First-principles data

| crystal | space group | functional | computed direct band gap [eV] |
|---|---|---|---|
| GeSeO | P31 | DFT (r2SCAN) | 2.278 |
| C<sub>14</sub>H<sub>8</sub>Se<sub>2</sub> | P2<sub>1</sub>/c | r2SCAN+D3(BJ) | 2.554 |